Formula  Case  Method  Remark  Activation energy for permeation, from the gas phase to the top of the easiest path through the glass [eV]  Diffusion barrier (highest point on the lowest-barrier path through the glass, relative to the lowest-energy site) [eV]  Zero-point vibrational energy correction to the permeation barrier height [eV]
amorphous La2Si2O7  one Ne atom, at one cell's bottleneck, in a ring of 2 La, 3 Si and 5 O atoms, centred 0.88 Å from the nearest atom of the undisturbed glass, closest contact Ne to Si 2.48 Å  r2SCAN+rVV10  not checked against measurements; a learned potential made the glass; bonds of the glass change  1.34  1.46  0.03